First-principles data

Task: estimate the r2SCAN+rVV10 result for an O atom (in C4H10O3P; bonded to P, and to Hf of the surface; one of 2 alike) of reacted BuPO3H2 (split into C4H10O3P (on Hf) and H (on O)) on (-111)-oriented monoclinic HfO2 after surface hydroxylation (2.3 × 10¹⁴ terminal and 2.3 × 10¹⁴ bridging OH groups/cm²) (surface concentration Γ = 0.76 nm⁻²) (remark: other products may be lower).
Answer: O-P bond distance 1.52 Å, distance from adsorbate O to the bonded surface Hf atom 2.14 Å and height h above the top non-H atom of the adsorbate-free slab 0.3 Å